First-principles data

compound; symmetry; method; linear pressure coefficient of Eg [meV/GPa]; theoretical band gap volume deformation potential [eV]; theoretical volume deformation potential of the minimum direct band gap [eV]; log-log slope of magnetic moment versus volume; bulk modulus −V(∂P/∂V) [GPa]
FeB4O7; P21/m; r2SCAN+U; -4.0; 0.92; 1.13; 0.02; 228